crystal & space group & theory & result \\
\hline
tetragonal MgAl2Te4 & P-42m & r2SCAN+rVV10 & average volume per atom 32 A^3/atom \\
orthorhombic Li4AgCrCl8 & Cmmm & r2SCAN+U & heat of formation -1.7 eV/atom \\
tetragonal MgCoPd6 & P4/mmm & r2SCAN meta-GGA & Co atomic magnetic moment μ(Co) 2.31 Bohr magnetons \\
La3Rh8In & R3m & r2SCAN meta-GGA & Drude plasma frequency 3.01 eV; rms band velocity at the Fermi level 2.56 ×10⁵ m/s; resistivity–mean free path product (ρλ) 16.1 ×10⁻¹⁶ Ω m²; minimum plasma frequency 2.57 eV; maximum plasma frequency 3.21 eV; resistivity × MFP along the best axis 14.5 ×10⁻¹⁶ Ω m² \\
Sc2In3UTe6 & C2/m & r2SCAN+rVV10 & saturation magnetisation μ_0M_s 0.092 T; spin polarisation P(EF) 72 % \\
tetragonal CrCo2Zn2 & I4/mmm & r2SCAN meta-GGA & shortest Cr–Co bond length 2.43 Å; shortest Co–Zn bond length 2.49 Å \\
SrSnSi & C2/m & r2SCAN meta-GGA & average Sr Bader charge 1.36 e; average Sn Bader charge -0.60 e; average Si Bader charge -0.76 e \\
Rb2AuF6 & C2/m & r2SCAN meta-GGA & average volume per atom 17 A^3/atom \\
monoclinic C2H6Cl4STe & P2_1/c & r2SCAN+rVV10 & shortest C–H bond length 1.09 Å; shortest C–S bond length 1.80 Å; shortest Te–Cl bond length 2.38 Å \\
rhombohedral Sc4PdPt2Zn & R-3m & r2SCAN meta-GGA & hyperbolic bandwidth 0.00 eV; average interband ε₂ between 800 and 2500 nm 26 \\
tetragonal CaNi2Al2 & P4/nmm & r2SCAN meta-GGA & elastic stiffness constant C11 140 GPa; elastic stiffness constant C12 53.6 GPa; elastic stiffness constant C13 83.2 GPa; elastic stiffness constant C33 111 GPa; elastic stiffness constant C44 29.7 GPa; elastic stiffness constant C66 21.7 GPa \\
monoclinic SrHgTi2O6 & C2/c & r2SCAN meta-GGA & shortest Ti–O bond length 1.76 Å; shortest Hg–O bond length 2.03 Å; shortest Sr–O bond length 2.49 Å \\